DFT-r2SCAN gives a Zn atom (bonded to 4 O; 2.71 Å from the defect) at interstitial H (charge -1; as a hydroxyl; nearest metals Ga at 2.5 Å, Zn at 2.6 Å, Zn at 2.7 Å, In at 2.7 Å and Zn at 2.8 Å) in amorphous InGaZnO4 (cooled at 270 K/ps) (remark: not checked against measurements; a learned potential made the glass; it may ionize in a larger cell; metals trap two of the electrons, and in HSE06 such forms are almost never as stable as charge +1; includes a lasting rearrangement of the glass; without the cell's charged background, about 0.2 eV higher per unit of positive charge; with the core hole its sign may differ) an initial-state Zn 1s binding-energy shift (relative to its element's mean in the defect-free film) of -0.23 eV and an initial-state Zn 1s binding-energy shift (relative to the same atom without the defect) of -0.16 eV.